Simulation summary

hydroxyl-terminated wurtzite ZnO(0001) with bridging OH at a surface density of 5.6 nm⁻², surface Zn atom (bonded to 4 O, and to O of the adsorbate; 1.2 Å below the adsorbate-free surface's top heavy atom) beside reacted H2O2 (split into HO2 (on Zn) and H (on O)), coverage 0.92 × 10¹⁴ cm⁻²
functional: PBEsol ΔSCF on r²SCAN+rVV10 geometries
remark: the slab has an unscreened polarization field; the slab's own field lowers the top's lines by roughly 0.2 eV against the substrate's; its calibration, in a metal, may not carry over; other products may be lower
Zn 2p3/2 core ionization energy (relative to the vacuum level of the surface with no adsorbate, calibrated using one experimental peak): 1024.11 eV